Simulation summary

Within r²SCAN, BaWN3 (barium tungsten nitride) in C2, #5 is found to have a formation energy from the elements of -0.75 eV atom⁻¹.